DFT results

compound, space group, system, functional, volume [Å³/atom]
Au3Cu5, Cmmm, at 12 GPa, BEEF-vdW, 13.6
LaYTl2S4, P2/m, -, DFT (LDA), 25.8